Computed values

Crystal  Space group  Functional  Result
tetragonal Ag₂RuSc₃  P4/mmm  r2SCAN  absorptive part of the interband relative permittivity at 3 eV 10; absorptive part of the interband relative permittivity at 5 eV 7.6
tetragonal ordered BaMg₀.₅Zn₀.₅  P4/mmm  r2SCAN  absorptive part of the interband relative permittivity at 3 eV 6.2; absorptive part of the interband relative permittivity at 5 eV 2.2
orthorhombic MgNiSi₂  Cmcm  r2SCAN  absorptive part of the interband relative permittivity at 3 eV 19; absorptive part of the interband relative permittivity at 5 eV 11
orthorhombic Mg₂Pt₂RhY₃Zn  Amm2  r2SCAN  absorptive part of the interband relative permittivity at 0.5 eV 97; absorptive part of the interband relative permittivity at 0.75 eV 54; absorptive part of the interband relative permittivity at 1 eV 37; absorptive part of the interband relative permittivity at 1.25 eV 28; absorptive part of the interband relative permittivity at 1.5 eV 21; absorptive part of the interband relative permittivity at 2 eV 12
cubic MoPtTi₂  Fm3̄m  r2SCAN  absorptive part of the interband relative permittivity at 3 eV 23; absorptive part of the interband relative permittivity at 5 eV 9.4
orthorhombic Ca₂CuZn₃  Fmmm  r2SCAN  absorptive part of the interband relative permittivity at 0.5 eV 50; absorptive part of the interband relative permittivity at 0.75 eV 15; absorptive part of the interband relative permittivity at 1 eV 13; absorptive part of the interband relative permittivity at 1.25 eV 20; absorptive part of the interband relative permittivity at 1.5 eV 18; absorptive part of the interband relative permittivity at 2 eV 5.6
K3Cu2Br7  I4/mmm  r²SCAN+U+rVV10  absorptive part of the interband relative permittivity at 0.5 eV 6.7; absorptive part of the interband relative permittivity at 0.75 eV 6.5; absorptive part of the interband relative permittivity at 1 eV 8.6; absorptive part of the interband relative permittivity at 1.25 eV 5.1; absorptive part of the interband relative permittivity at 1.5 eV 2.3; absorptive part of the interband relative permittivity at 2 eV 1.0
orthorhombic PtYZn  Cmcm  r2SCAN  absorptive part of the interband relative permittivity at 3 eV 8.2; absorptive part of the interband relative permittivity at 5 eV 8.3
monoclinic Cu₃Ni₂Zn₄  C2/m  r2SCAN  absorptive part of the interband relative permittivity at 0.5 eV 62; absorptive part of the interband relative permittivity at 0.75 eV 40; absorptive part of the interband relative permittivity at 1 eV 26; absorptive part of the interband relative permittivity at 1.25 eV 18; absorptive part of the interband relative permittivity at 1.5 eV 13; absorptive part of the interband relative permittivity at 2 eV 11
hexagonal AlAuNiZr  P6₃mc  r2SCAN  absorptive part of the interband relative permittivity at 3 eV 17; absorptive part of the interband relative permittivity at 5 eV 10
cubic Ir₄MgY  F4̄3m  r2SCAN  absorptive part of the interband relative permittivity at 0.5 eV 79; absorptive part of the interband relative permittivity at 0.75 eV 81; absorptive part of the interband relative permittivity at 1 eV 56; absorptive part of the interband relative permittivity at 1.25 eV 45; absorptive part of the interband relative permittivity at 1.5 eV 40; absorptive part of the interband relative permittivity at 2 eV 39
orthorhombic BaGeIn₂Zn  Imm2  r2SCAN  absorptive part of the interband relative permittivity at 0.5 eV 46; absorptive part of the interband relative permittivity at 0.75 eV 26; absorptive part of the interband relative permittivity at 1 eV 22; absorptive part of the interband relative permittivity at 1.25 eV 23; absorptive part of the interband relative permittivity at 1.5 eV 27; absorptive part of the interband relative permittivity at 2 eV 25
monoclinic ordered Hf₀.₅Zr₂.₅C₂  C2/m  r2SCAN  absorptive part of the interband relative permittivity at 3 eV 12; absorptive part of the interband relative permittivity at 5 eV 8.1
tetragonal Ag₂AlMgSe₄  I4̄  r²SCAN+rVV10  absorptive part of the interband relative permittivity at 0.5 eV 14; absorptive part of the interband relative permittivity at 0.75 eV 7.9; absorptive part of the interband relative permittivity at 1 eV 4.2; absorptive part of the interband relative permittivity at 1.25 eV 2.6; absorptive part of the interband relative permittivity at 1.5 eV 1.9; absorptive part of the interband relative permittivity at 2 eV 1.2
orthorhombic Ag₃Ni₂Y₂  Cmmm  r2SCAN  absorptive part of the interband relative permittivity at 0.5 eV 52; absorptive part of the interband relative permittivity at 0.75 eV 47; absorptive part of the interband relative permittivity at 1 eV 36; absorptive part of the interband relative permittivity at 1.25 eV 30; absorptive part of the interband relative permittivity at 1.5 eV 24; absorptive part of the interband relative permittivity at 2 eV 17
Y2Ru3Sn5  Ibam  r2SCAN  absorptive part of the interband relative permittivity at 0.5 eV 33; absorptive part of the interband relative permittivity at 0.75 eV 31; absorptive part of the interband relative permittivity at 1 eV 22; absorptive part of the interband relative permittivity at 1.25 eV 19; absorptive part of the interband relative permittivity at 1.5 eV 16; absorptive part of the interband relative permittivity at 2 eV 19
SrCuAu4Zn2  R-3m  r2SCAN  absorptive part of the interband relative permittivity at 3 eV 5.3; absorptive part of the interband relative permittivity at 5 eV 3.5
trigonal Ba₂GaPd₄Sn  P3̄m1  r2SCAN  absorptive part of the interband relative permittivity at 3 eV 5.7; absorptive part of the interband relative permittivity at 5 eV 4.7
tetragonal SrTe₃  P4/mmm  r²SCAN+rVV10  absorptive part of the interband relative permittivity at 0.5 eV 3.4; absorptive part of the interband relative permittivity at 0.75 eV 0.91; absorptive part of the interband relative permittivity at 1 eV 0.39; absorptive part of the interband relative permittivity at 1.25 eV 0.21; absorptive part of the interband relative permittivity at 1.5 eV 0.14; absorptive part of the interband relative permittivity at 2 eV 0.63
Ba2Pd5Si4  Fmmm  r2SCAN  absorptive part of the interband relative permittivity at 3 eV 6.2; absorptive part of the interband relative permittivity at 5 eV 6.4
tetragonal Al₂CoIr  P4/mmm  r2SCAN  absorptive part of the interband relative permittivity at 3 eV 12; absorptive part of the interband relative permittivity at 5 eV 6.0
tetragonal Nb₂WZn  P4/mmm  r2SCAN  absorptive part of the interband relative permittivity at 3 eV 22; absorptive part of the interband relative permittivity at 5 eV 13
tetragonal Pd₃PtSi₄Sr₂  P4̄m2  r2SCAN  absorptive part of the interband relative permittivity at 3 eV 4.2; absorptive part of the interband relative permittivity at 5 eV 5.7
hexagonal CaMg₃Zn₃  P6₃/m  r2SCAN  absorptive part of the interband relative permittivity at 0.5 eV 109; absorptive part of the interband relative permittivity at 0.75 eV 80; absorptive part of the interband relative permittivity at 1 eV 58; absorptive part of the interband relative permittivity at 1.25 eV 45; absorptive part of the interband relative permittivity at 1.5 eV 36; absorptive part of the interband relative permittivity at 2 eV 20